Simulation summary

According to r²SCAN+rVV10 with HSE06 band edges, Sb at the Ge position (SbGe) in AgCuCdGeSe4 [I-4, No. 82] (at the allowed chemical potentials that minimize its formation energy) has a formation energy with the Fermi level at midgap of 0.88 eV.

According to r²SCAN with HSE06 band edges, a Bi-on-Sr antisite defect (BiSr) in ferroelectric SrBi2Nb2O9 (at the allowed chemical potentials that minimize its formation energy) (remark: further charges may be stable) has a formation energy with the Fermi level at midgap of -1.00 eV.